formula, system, method, "dTS(C-O), breaking bond [Å]", "absolute value of the transition-state imaginary frequency, frozen slab [cm-1]", transition-state net Bader charge of the adsorbate [e], ZPE difference between transition state and initial state [eV]
the reaction CCO* → C2* + O* on Ru(0001) precovered with 13.8 O per nm², 1.02 nm² cell, rev-vdW-DF2, 1.85, 476, -0.97, -0.10